Computed values

With mBEEF, we obtain for tetragonal W2AlSi3 (tungsten aluminum silicide) (P4mm) a V/N of 14 Å^3/atom.

With PBEsol+D3(BJ), we obtain for triclinic Hg2SiSe2S2 (P1) a m_e* of 0.16 m_e.

With rev-vdW-DF2, we obtain for trigonal Pb2SnSe2Te (P-3m1) (+1.5% isotropic strain within the (10-10) plane) (remark: without LO-TO splitting) a highest optical phonon frequency at Γ of 134 cm^-1.

With SevenNet-l3i5 (machine-learned potential), we obtain for tetragonal intermetallic CaRhNiSn2 (I-4m2) a V/N of 22 Å^3/atom.

With mBJ, we obtain for cubic intermetallic Mn2CoAl (F-43m) a highest spin magnetic moment among all atomic sites of 3.320 Bohr magnetons.

With r²SCAN, we obtain for tetragonal AuAl3As2Se2 (P-4m2) a computed minimum direct energy gap of 1.037 eV.

With r²SCAN, we obtain for rhombohedral Mg7Se2Te5 (R3m) a min. optical phonon freq. at Γ (imag. as negative) of 22.28 cm^-1.

With r2SCAN+rVV10, we obtain for triclinic PbWS4 (lead tungsten sulfide) (P1) a DOS within ~0.4 eV of E_F of 0.445 states/eV per atom and a Γ-point frequency of the computational cell's topmost phonon branch of 385.3 cm^-1.

With r2SCAN+rVV10, we obtain for tetragonal intermetallic SrHg2In2 (I4/mmm) (cell parameters taken from SrHg2Al2) a DOS within ~0.2 eV of E_F of 0.309 states/eV per atom.

With HSE03, we obtain for 4Hb-tantalum disulphide (-0.75% isotropic strain within the (11-20) plane) a DOS within ~0.4 eV of E_F of 0.454 states/eV per atom.

With r²SCAN, we obtain for Ag5Pd (P-62m) a V/N of 17 Å^3/atom.

With r2SCAN+D4, we obtain for tetragonal Fr5HBr4 (I4/m) a direction-averaged optical dielectric constant of 2.632, a direction-averaged n(0) of 1.622 and a birefringence Δn (n_e − n_o) of -0.003.

With PBEsol, we obtain for trigonal intermetallic NiIn2SnBi (P3m1) a V/N of 24 Å^3/atom.

Calculations on orthorhombic GePb3C3Sn (Amm2) with HISS (remark: without LO-TO splitting) yield a highest optical phonon frequency at Γ of 541 cm^-1.

Calculations on tetragonal intermetallic Mo3RhPt2 (P4/mmm) with WC yield a ΔH_f of -0.3 eV/atom.

With HLE17, we obtain for rhombohedral Ba2LaRuO6 (barium lanthanum ruthenium oxide) (R-3) (+1.5% isotropic strain within the (0001) plane) (remark: not the ground state) a total magnetic moment per atom of 0.3 μ_B/atom.